{"formula": "RbScGeCl6", "sg": "P312", "xc": "DFT (PBEsol)", "remark": "doubtful", "reciprocal of the direction-averaged inverse hole effective mass [m_0]": 7.450}
{"formula": "TaW4Si10", "sg": "I4/mmm", "xc": "r2SCAN meta-GGA", "lattice constant a [angstrom]": 3.220, "c-axis lattice parameter [angstrom]": 39.40}
{"formula": "YUO4", "sg": "I41/amd", "case": "W substituting for U, 1 in 4", "xc": "r2SCAN meta-GGA", "remark": "doubtful: it includes the strain energy of another functional's geometry", "substitutional energy [eV]": 7.0}
{"formula": "Hg3SSe2", "sg": "Cmc2_1", "xc": "PET-OMat-S+D3(BJ) (machine-learned potential)", "Hill-averaged shear modulus GH [GPa]": 13.06, "Hill-averaged Young's modulus [GPa]": 36.00, "νH": 0.379, "polycrystalline longitudinal sound velocity [km s⁻¹]": 2.940, "aggregate shear-wave velocity VS [km s⁻¹]": 1.299, "Debye characteristic temperature from elastic data [K]": 143.2}
{"formula": "Ca2Al2O5", "sg": "Ima2", "case": "Ta substituting for Al (4-fold site), 1 in 8", "xc": "HSE06 hybrid DFT", "remark": "doubtful", "calculated largest energy gap near the Fermi level [eV]": 2.627}
{"formula": "La2AuIn8", "sg": "P4/mmm", "case": "Pt on the Au site, on 1 of 4 sublattice sites", "xc": "r2SCAN meta-GGA", "substitutional energy [eV]": -1.1}
{"formula": "Mg2Sc2Cu(110)", "sg": "I4/mmm", "case": "film thickness 6.9 Å", "xc": "r2SCAN meta-GGA", "D(E) averaged from about 0.2 eV below to about 0.2 eV above EF [states/eV per atom]": 0.935}
{"formula": "In3Sn4", "sg": "I4/mmm", "case": "Si substituting for In (next to 8 In and 4 Sn), 1 in 15", "xc": "HSE06 hybrid DFT", "D(E) averaged from about 0.4 eV below to about 0.4 eV above EF [states/eV per atom]": 0.425}
{"formula": "Ti3SiO", "sg": "Cmcm", "case": "(110) surface, 9.0 Å film", "xc": "DFT-LDA", "work function Φ [eV]": 3.4}
{"formula": "TaMoSe4", "sg": "Pm", "case": "sheet, 3-layer", "xc": "HSE06+D3(BJ)", "D(E) averaged from about 0.2 eV below to about 0.2 eV above EF [states/eV per atom]": 0.352}
{"formula": "KBiSSe(11-20)", "sg": "R3m", "case": "film thickness 6.2 Å", "xc": "DFT (PBEsol)", "surface formation energy [J/m2]": 0.5}
{"formula": "ordered Pb2CdSe2.5Te0.5(10-10)", "sg": "P-3m1", "case": "film thickness 3.7 Å", "xc": "HSE06 hybrid DFT", "calculated lowest direct band-gap energy E_dir [eV]": 1.683}